Calculated properties

Calculations on solid Hf(C7H13N2)2(NMe2)2 (C7H13N2 has SMILES CN=C(C)C=C(C)[N-]C) (molecular crystal, space group P21/c, 4 formula units per primitive cell, hypothetical packing copied from the Zr analogue) with rev-vdW-DF2 yield a mean Hf–N bond distance of 2.200 Å, a smallest intermolecular H–H separation of 2.09 Å, a shortest intermolecular carbon–hydrogen contact distance of 2.79 Å and a smallest intermolecular C–C separation of 3.49 Å.
With rev-vdW-DF2, we obtain for solid Hf(C5Me5)(C6H13N2)(Me)2 (C6H13N2 has SMILES CCN=C(C)[N-]CC) (molecular lattice, space group P212121, primitive-cell Z = 4) a mean Hf–N bond distance of 2.239 Å, a mean Hf–C bond distance of 2.435 Å, a smallest intermolecular H–H separation of 2.19 Å, a shortest intermolecular carbon–hydrogen contact distance of 2.82 Å and a smallest intermolecular C–C separation of 3.60 Å.
With rev-vdW-DF2, we obtain for solid Hf(C16H36N4P2)(Me)2 (C16H36N4P2 has SMILES CC(C)(C)[N-]P1N(C(C)(C)C)P([N-]C(C)(C)C)N1C(C)(C)C) (molecular crystal, space group P212121, 4 formula units per primitive cell, an ordered model of a disordered crystal) a mean Hf–N bond distance of 2.186 Å, a mean Hf–C bond distance of 2.231 Å, a shortest intermolecular carbon–hydrogen contact distance of 2.76 Å, a smallest intermolecular H–H separation of 2.20 Å and a shortest intermolecular phosphorus–hydrogen contact distance of 3.04 Å.